Q: What does GGA-PBEsol give for BiGaS₃ (space group No. 11) (remark: doubtful: two programs disagree under PBEsol)?
A: The volume is 25.6 A^3/atom.

Task: estimate the optB88-vdW result for L12 VPd₃ (+2.4% (111) biaxial strain, out-of-plane dimension fixed) (remark: not the ground state).
Answer: D(E) averaged from about 0.2 eV below to about 0.2 eV above EF 1.312 states/eV per atom, average Fermi velocity 2.137 10⁵ m/s, spin polarization ratio near the Fermi energy 84.00 %, maximum local spin moment 1.439 Bohr magnetons, total energy per atom referenced to zero strain 20.75 meV/atom and mean in-plane stress σ∥ (positive = tensile) 9.022 GPa